Relaxed structures from a DFT study of the gas-phase ligand exchange Ga(CH3)3 + Si(CH3)3(N(CH3)2) → Ga(N(CH3)2)(CH3)2 + Si(CH3)4

They can include metastable forms and fragments. Learned potentials proposed many of the starting structures.

The reactants' complex (8 C, 1 Ga, 24 H, 1 N and 1 Si atoms, singlet), relaxed in ωB97X-D3(BJ):
35
pbc="F F F"
Ga -0.801 -1.258 0.966
C 0.044 -2.888 0.185
H -0.05 -3.698 0.93
H 1.114 -2.799 -0.051
H -0.478 -3.236 -0.721
C -2.797 -1.351 1.001
H -3.08 -2.233 1.601
H -3.273 -0.477 1.474
H -3.257 -1.493 0.008
C 0.001 -0.504 2.631
H 1.092 -0.357 2.604
H -0.467 0.447 2.936
H -0.202 -1.225 3.442
C -0.732 -0.415 -1.84
H 0.095 -1.106 -2.053
H -0.824 0.303 -2.673
H -1.659 -1.005 -1.779
N -0.495 0.275 -0.557
C -1.541 1.295 -0.341
H -2.532 0.844 -0.484
H -1.486 1.675 0.687
H -1.436 2.14 -1.045
Si 1.149 1.014 -0.512
C 1.221 2.282 0.85
H 0.586 3.154 0.632
H 0.934 1.87 1.826
H 2.26 2.642 0.929
C 2.44 -0.305 -0.293
H 2.404 -1.058 -1.094
H 3.432 0.174 -0.33
H 2.343 -0.824 0.67
C 1.439 1.884 -2.145
H 0.636 2.598 -2.388
H 2.378 2.457 -2.079
H 1.54 1.18 -2.984
